First-principles data

Compound  Space group  Case  Functional  Remark  E_rel (reference: Pm ordering, 62% unlike pairs) [meV/atom]
Ge3SSe2SnTe  Amm2  -  r²SCAN  doubtful: it includes the strain energy of another functional's geometry  14.95
Al3CNP2Si  P1  -  HSE06  -  126.1
PbCd2ZnSe4  Pm  Pm order with 46% unlike pairs  HSE06  -  -18.96
Cd2HgS4Zn  Pm  ordered Pm structure with 46% unlike-atom pairs  r²SCAN  -  -1.433